First-principles data

B on S's site in galena (PbS) (space group Fm-3m) was studied in DD-RSH-CAM, where its d$_{NN}$(B–S) at q = +3 equals 1.78 Å and its B off-site displacement, q = +3 equals 3.02 Å.